First-principles data

Crystal	Space group	System	Theory	Lattice parameter a [angstrom]	Lattice parameter c [angstrom]	⟨d⟩ from the doped site to its 8 NNs [angstrom]	ΔV_atom/V_atom [%]
thorium nitride fluoride	No. 166	Zr substituting for Th (ZrTh), 1 out of 8	HSE06	3.962	20.37	2.564	-1.431